aqueous conversion of [Ru(C2H7NO)(H2O)4]²⁺ (octahedral, singlet, ligand bound by 1 alcohol OH and 1 amine N, protonated at coordinated alcohol O) to [Ru(C2H7NO)(H2O)5]²⁺ (octahedral, singlet, ligand bound by 1 amine N, protonated at alcohol O), balanced by liquid water; ligand, in any protonation state: ethanolamine / ωB97M-V/SMD//B3LYP-D4 with no outer waters (remark: not checked against measurements) / standard-state Gibbs free energy change (25 °C): 19.0 kJ/mol
Mo(110)-(2×1)-O (θ = 1/2, 3-fold hollow sites), C atom (bonded to 2 C and N) of intact adsorbed aniline, coverage 0.89 per nm² / RPBE ΔSCF on r2SCAN+rVV10 geometries (remark: not checked against measurements) / core-level C 1s binding-energy shift (relative to C bonded to N and 2 C in gaseous aniline, after adding the adsorbate-free surface's work function): -0.76 eV
Si, Ti_Si defect, charge -1, spin 1/2, about D2d symmetry, nucleus: Si with 4 Si at 2.35 to 2.36 Å, 5.95 Å from the atom with the most spin, mean of 4 alike / HSE06 (remark: sensitive to the k-mesh; the isotropic part lacks core polarization) / ²⁹Si principal hyperfine coupling constant (smallest in magnitude): 1.54 MHz / intermediate-magnitude principal value of the ²⁹Si hyperfine tensor: 1.60 MHz / largest-magnitude principal component of A(²⁹Si): 2.06 MHz
interstitial water molecule (undissociated or as an OH pair) in a-InGaZnO4, at a site beside a void where it rests at charge 0 as two hydroxyls, with O bonded to Ga at 1.83 Å, Zn at 1.92 Å, and O bonded to Ga at 1.91 Å, In at 2.11 Å / r2SCAN (remark: a learned potential made the glass; not checked against measurements, and a related check on crystals missed; one site in one model; includes a lasting rearrangement of the glass) / energy change on splitting the molecule into two hydroxyl groups: -0.57 eV
amorphous indium gallium zinc oxide with an atomic ratio of In:Ga:Zn = 1:1:4, Ga atom (bonded to 4 O at 1.82 to 1.90 Å), defect-free, quenched sample 1 / r2SCAN (remark: such values missed their lab check; a learned potential made the glass) / C_Q (e²qQ/h) of ⁷¹Ga: 7.4 MHz / asymmetry ηQ of the quadrupole coupling tensor: 0.49
a-HfO2 slab with 6.7 surface OH per nm², bis(ethylcyclopentadienyl)ruthenium adsorbed on a full inhibitor layer of butanethiol (bound by BuSH + OH* → C4H9S* + H2O; 3.3 per nm²), less one molecule per cell,, 1.19 nm² cell / transition-state theory on HSE06-D3(BJ)//r2SCAN+rVV10 (remark: not checked against measurements; one patch of a glass that a learned potential made; with estimated vibrations) / activation energy of non-dissociative desorption at 250 °C (Arrhenius): 1.03 eV / log10 of the molecular desorption rate constant in s⁻¹ at 150 °C: 5.9 / log10 of the molecular desorption rate constant in s⁻¹ at 250 °C: 8.3 / log10 of the molecular desorption rate constant in s⁻¹ at 350 °C: 9.9
clean Ru(0001) surface, C atom (in C2H6In; bonded to 3 H and In; one of 2 alike) of the adsorbed product of the step InMe3 → InMe2* + Me*, coverage 0.99 per nm² / RPBE ΔSCF on r2SCAN+rVV10 geometries (remark: its lab check passed, but had no case like this; the product may have lower forms) / Fermi-referenced C 1s XPS binding energy calibrated to a single measured peak: 282.90 eV
low-density a-SiO2, one triplet O2 molecule, at one cell's bottleneck, in a ring of 9 Si and 9 O atoms, centred 2.63 Å from the nearest atom of the undisturbed glass, closest contact O to O 2.74 Å, at the transition state / r2SCAN+rVV10 (remark: the glass is a bond-switching model; the search can miss sites where the gas takes an electron or reacts) / sum of the net Bader charges of the molecule's atoms: -0.01 e / guest-to-free-molecule spin moment ratio: 0.99 / bond distance within the molecule: 1.224 Å / largest single-atom displacement of the glass network: 0.12 Å / host strain energy: 0.03 eV
Zr3Al [Pm-3m], Al vacancy / RPBE + dilute-defect thermodynamics (remark: not checked against measurements) / effective defect formation energy in the stoichiometric compound at low temperature: 2.13 eV
aqueous scission of the silicon–oxygen bond in SiF3-OSi(OSiH3)3 (a molecular model for SiO2) by HF in the presence of H3O⁺, 3 further explicit waters, etchant at 1 mol/L, its parts already together, an alternative to the lowest path found, associative path / LC-ωPBE-D3(BJ)/SMD//B3LYP-D4 (remark: this method missed its lab check) / Gibbs free energy barrier at 25 °C (largest rise from the reactants or any preceding minimum): 51.1 kJ/mol
PF_ads → F_ads + P_ads on the (0001) surface of cobalt / optB88-vdW//rev-vdW-DF2 (remark: the same calculation in rev-vdW-DF2 missed its lab check) / Ea from the adsorbed reactant: 0.70 eV
am-Ga2O3, Ga atom (bonded to 5 O; 3.43 Å from the defect) at an O vacancy holding one H (charge -1; as H on metal; the missing O was bonded to 3 Ga; nearest metals Ga at 1.7 Å, Ga at 1.8 Å, Ga at 2.5 Å, Ga at 3.0 Å and Ga at 3.7 Å) / LAK on r2SCAN geometries (remark: such values missed their lab check; a learned potential made the glass; metals trap two of the electrons, and in HSE06 such forms are almost never as stable as charge +1) / C_Q (e²qQ/h) of ⁷¹Ga: -18.8 MHz